When 2L-Al2Si2O5(OH)4 (SG 1) is calculated with r2SCAN+rVV10, the van der Waals gap (nucleus to nucleus) is 1.69 Å. When double-layer V2NiSe4 is calculated with r2SCAN+rVV10, the van der Waals gap (nucleus to nucleus) is 3.04 Å.